Calculated properties

LDA run on InAl3B2N6 (No. 156) finished: hole effective mass (harmonic mean over directions) = 0.720 mₑ
GFN1-xTB (tight binding) run on B2NP (No. 187), under 4.5 GPa pressure (remark: doubtful: it relaxed to a cell whose proportions differ from the given one's by over 8%) finished: hole effective mass (harmonic mean over directions) = 0.205 mₑ
LDA run on BaPbZr2O6 (No. 25), ε_biax = +3% in the (001) plane (remark: doubtful) finished: hole effective mass (harmonic mean over directions) = 1.639 mₑ
GGA-PBEsol run on GeSi5N8 (No. 6) finished: hole effective mass (harmonic mean over directions) = 1.065 mₑ
revPBE+D3(BJ) run on GaAlP2 (R3m), at 6 GPa finished: hole effective mass (harmonic mean over directions) = 0.291 mₑ
GGA-PBEsol run on CdZnS2 (No. 160) finished: hole effective mass (harmonic mean over directions) = 0.331 mₑ
GGA-PBEsol run on calcio-olivine (Ca2SiO4), ε_biax = -3% in the (001) plane finished: hole effective mass (harmonic mean over directions) = 3.182 mₑ, strain energy per atom = 13.58 meV atom⁻¹, half-trace of the in-plane stress tensor (compression negative) = -5.241 GPa
PBE+D3 run on Mg5ZnO6 (C2/m), +2.4% biaxial strain in the (001) plane, other dimensions held (remark: doubtful) finished: hole effective mass (harmonic mean over directions) = 2.181 mₑ
GGA-PBE run on SrSnO3 (R-3), on the lattice of CdSnO3 finished: hole effective mass (harmonic mean over directions) = 2.267 mₑ
LDA run on Al3B5N8 (No. 25), under 1 GPa pressure (remark: doubtful) finished: hole effective mass (harmonic mean over directions) = 1.264 mₑ
GGA-PBE run on antifluorite K2Te (remark: doubtful) finished: hole effective mass (harmonic mean over directions) = 2.520 mₑ
GGA-PBE run on MgZnO2 (No. 156), +1% [0001] uniaxial strain finished: hole effective mass (harmonic mean over directions) = 0.955 mₑ
PBE+D3 run on In2Al8P5Sb5 (Cm), +1.5% uniaxial strain along [010] finished: hole effective mass (harmonic mean over directions) = 0.332 mₑ
r2SCAN+D3(BJ) run on Ga3AlP3Sb (No. 25) (remark: doubtful) finished: hole effective mass (harmonic mean over directions) = 0.236 mₑ
PBE+D3(BJ) run on Cd7S3Se2Te2 (No. 44), under biaxial strain of +1% in the (010) plane, other dimensions fixed finished: hole effective mass (harmonic mean over directions) = 0.402 mₑ
optB88-vdW run on SnHfO3 (No. 148), under biaxial strain of -4.5% in the (0001) plane, other dimensions fixed finished: hole effective mass (harmonic mean over directions) = 0.512 mₑ, strain energy per atom = 51.91 meV atom⁻¹, half-trace of the in-plane stress tensor (compression negative) = -11.36 GPa
GGA-PBE run on layered alpha-LiAlO2, under biaxial strain of +1.5% in the (0001) plane, other dimensions fixed finished: hole effective mass (harmonic mean over directions) = 1.779 mₑ
GGA-PBEsol run on anhydrite (CaSO4) (Cmcm), -0.8% uniaxial strain along [100] (remark: doubtful) finished: hole effective mass (harmonic mean over directions) = 3.414 mₑ
GGA-PBE run on Be3CdS2Se2 (No. 160), lattice parameters set to Be3ZnS2Se2 values finished: hole effective mass (harmonic mean over directions) = 0.510 mₑ
r²SCAN run on 19H-SiC, ε_biax = +2.25% in the (11-20) plane finished: hole effective mass (harmonic mean over directions) = 0.668 mₑ, half-trace of the in-plane stress tensor (compression negative) = 12.16 GPa [measured: unstrained SiC (4H, P63mc): hole mass 1 m_e (density-of-states)]
PBE+D3(BJ) run on Mo4S5Se3 (No. 8), ε_biax = -2.4% in the (100) plane finished: hole effective mass (harmonic mean over directions) = 0.953 mₑ, strain energy per atom = 18.18 meV atom⁻¹, half-trace of the in-plane stress tensor (compression negative) = -6.760 GPa
GGA-PBE run on LiBiZrTiO6 (Cm) finished: hole effective mass (harmonic mean over directions) = 1.864 mₑ
GGA-PBE run on In2ClBr (No. 123) finished: hole effective mass (harmonic mean over directions) = 0.274 mₑ
GLLB-SC run on BaSrTi2O6 (Fm-3m), +1.5% biaxial strain in the (001) plane (remark: doubtful) finished: hole effective mass (harmonic mean over directions) = 1.564 mₑ